Rh3Sn4, slab model of the (100) surface, slab thickness of about 12 Å | WC (remark: doubtful) | density of states within about 0.2 eV of the Fermi level: 0.480 states/eV per atom
Ga2Al3As4Sb(010) slab [Imm2], 4.1 Å slab | r2SCAN | electron affinity: 3.7 eV